| Crystal | Symmetry | Theory | Remark | Result |
|---|---|---|---|---|
| orthorhombic scandium monogermanide | Cmcm | PBEsol + Boltzmann transport | the same calculation in r2SCAN missed its lab check | a-axis phonon-limited resistivity at 673 K 133 μΩ·cm; b-axis phonon-limited resistivity at 673 K 72.1 μΩ·cm; ρ_ph along the c axis at 673 K 24.0 μΩ·cm; direction-averaged phonon-limited resistivity at 673 K 47.6 μΩ·cm |
| HfNi2Si2 | I4/mmm | PBEsol + Boltzmann transport | the same calculation in r2SCAN missed its lab check | a-axis phonon-limited resistivity at 673 K 36.5 μΩ·cm; ρ_ph along the c axis at 673 K 20.3 μΩ·cm; direction-averaged phonon-limited resistivity at 673 K 28.8 μΩ·cm |
| tetragonal SrAg2Ge2 | I4/mmm | r2SCAN + Boltzmann transport | this method missed its lab check | a-axis phonon-limited resistivity at 673 K 36.6 μΩ·cm; ρ_ph along the c axis at 673 K 21.0 μΩ·cm; direction-averaged phonon-limited resistivity at 673 K 29.3 μΩ·cm |
| B19 MoIr | Pmma | r2SCAN with spin–orbit coupling + Boltzmann transport | the same calculation in r2SCAN missed its lab check; the phonons aren't converged | a-axis phonon-limited resistivity at 673 K 33.7 μΩ·cm; b-axis phonon-limited resistivity at 673 K 29.8 μΩ·cm; ρ_ph along the c axis at 673 K 31.8 μΩ·cm; direction-averaged phonon-limited resistivity at 673 K 31.7 μΩ·cm |
| orthorhombic ZrIr | Cmcm | r2SCAN with spin–orbit coupling + Boltzmann transport | the same calculation in r2SCAN missed its lab check | a-axis phonon-limited resistivity at 673 K 19.7 μΩ·cm; b-axis phonon-limited resistivity at 673 K 131 μΩ·cm; ρ_ph along the c axis at 673 K 43.2 μΩ·cm; direction-averaged phonon-limited resistivity at 673 K 36.8 μΩ·cm |
| Cu3Sn | P63/mmc | RPBE + Boltzmann transport | the same calculation in r2SCAN missed its lab check | a-axis phonon-limited resistivity at 673 K 20.8 μΩ·cm; ρ_ph along the c axis at 673 K 17.8 μΩ·cm; direction-averaged phonon-limited resistivity at 673 K 19.7 μΩ·cm |
| orthorhombic palladium monosilicide | - | r2SCAN + Boltzmann transport | this method missed its lab check | a-axis phonon-limited resistivity at 673 K 29.4 μΩ·cm; b-axis phonon-limited resistivity at 673 K 40.6 μΩ·cm; ρ_ph along the c axis at 673 K 38.8 μΩ·cm; direction-averaged phonon-limited resistivity at 673 K 35.6 μΩ·cm |
| MnP-type nickel monosilicide | Pnma | RPBE + Boltzmann transport | the same calculation in r2SCAN missed its lab check | a-axis phonon-limited resistivity at 673 K 23.6 μΩ·cm; b-axis phonon-limited resistivity at 673 K 26.2 μΩ·cm; ρ_ph along the c axis at 673 K 26.4 μΩ·cm; direction-averaged phonon-limited resistivity at 673 K 25.3 μΩ·cm |